DFT results

crystal, space group, system, method, remark, result
RhPd2In6 (11-20), P-3m1, 4.5 Å film, DFT-r2SCAN, -, vacuum work function 4.3 eV
Sc3Rh2Al (110), P4/mmm, 4.6 Å film, HISS, -, calculated energy band gap 0.0 eV
CoPdSi, P4/nmm, "Ge substituting for Si, 1 in 8", MACE-MPA-0 (machine-learned potential), -, substitution energy 0.7 eV
YPtPdIn, F-43m, "copper at the platinum position, 1 in 8", DFT-HSE06, -, electronic density of states near the Fermi level (within about 0.4 eV) 0.394 states/eV per atom
RhPdCu6, P4/mmm, "neutral rhodium-on-copper antisite defect (next to 8 Cu, 2 Pd and 2 Rh), 32-atom cell", DFT-HSE06, -, electronic density of states near the Fermi level (within about 0.4 eV) 0.407 states/eV per atom
MnCo4Ga5 (110), P4/mmm, 7.9 Å film, DFT-r2SCAN, doubtful, calculated energy band gap 0.0 eV
RbVO3 (010), Pbcm, 17.0 Å film, BLYP, -, conduction band minimum below the vacuum level 2.9 eV
Sn2Si5C (010), Cm, 9.6 Å film, r2SCAN+SOC, doubtful: it includes the strain energy of another functional's geometry, specific surface energy 1.2 J/m2
Ti2FeIn, P4/mmm, -, SevenNet-0 (machine-learned potential), -, ΔEf -0.4 eV per atom
Nb4Mo3Cr, P4/mmm, -, DFT-PBEsol, -, second-order elastic constant C33 398.3 GPa; second-order elastic constant C44 54.07 GPa; Poisson's ratio νH in the Hill approximation 0.347; longitudinal acoustic velocity (polycrystalline average) 5.970 km s⁻¹; transverse elastic wave velocity in the polycrystal 2.893 km s⁻¹; θD^el 385.3 K
Ni3InSn2, P6/mmm, "lead at the indium position, 1 in 6", DFT-HSE06, -, electronic density of states near the Fermi level (within about 0.4 eV) 0.281 states/eV per atom
Nb4Mo3Ru7, P2/m, "tantalum at the molybdenum position (8-fold site), 1 in 6", WC, -, electronic density of states near the Fermi level (within about 0.4 eV) 0.696 states/eV per atom